{"formula": "wurtzite gallium nitride", "sg": "P63mc, hexagonal", "case": "point defect Be_Ga, charge 0, spin 1/2, about C3v symmetry, nucleus: Ga with 4 N at 1.94 to 1.95 Å, 4.37 Å from the atom with the most spin, mean of 6 alike", "xc": "PBEsol on HSE06 geometries", "CQ(⁶⁹Ga) [MHz]": 2.15, "spin-up minus spin-down electron count in the atom's Voronoi cell [electrons]": 0.001}
{"formula": "β-gallium oxide", "case": "H_i–Ti_Ga, charge +1, spin 1/2, on the Ga site with 6 O at a mean 2.00 Å, about C1 symmetry, nucleus: Ga with 6 O at 1.93 to 2.09 Å, 3.04 Å from the atom with the most spin", "xc": "HSE", "CQ(⁶⁹Ga) [MHz]": 9.04, "asymmetry parameter of the electric-field-gradient (EFG) tensor": 0.43, "spin-up minus spin-down electron count in the atom's Voronoi cell [electrons]": 0.007, "l = 0 projected spin population in the atom's PAW sphere [electrons]": 0.006, "PAW-sphere p spin population of the atom [electrons]": 0.002, "atomic d spin population ρd (PAW sphere) [electrons]": 0.001}